| formula | symmetry | method | remark | result |
|---|---|---|---|---|
| LaCr4C4 | I4/m | DFT-r2SCAN | - | fractional change in magnetic moment per fractional change in volume 3.04; K 172 GPa |
| MgNb4Rh5 | P4/mmm | DFT-r2SCAN | metallic, and in good metals electrons carry most of the heat | Pugh's ductility index (B/G) 2.71; compressional wave velocity 5.53 km s⁻¹; shear wave velocity 2.75 km s⁻¹; vm 3.09 km s⁻¹; Debye characteristic temperature 369 K; κL,min 0.99 W/(m K) |